DFT results

Crystal; Symmetry; Case; Functional; Remark; Result
BN; #216; Al_B, substituted fraction x = 1/27; MACE-MPA-0 (machine-learned potential); -; substitution energy 2.47 eV
WC-type NbN (11-20); #187; thickness t = 8.8 Å; PW91; doubtful: it includes the strain energy of another functional's geometry; specific surface energy 2.88 J/m²
MnPtNi6; P4/mmm; -; r²SCAN; -; magnetic moment per atom 1.09 μB per atom
NbWTe4; #187; W_i^{0}, 24-atom supercell, referenced to the pure elements; MACE-MPA-0 (machine-learned potential); doubtful: it includes the strain energy of another functional's geometry; formation energy 2.71 eV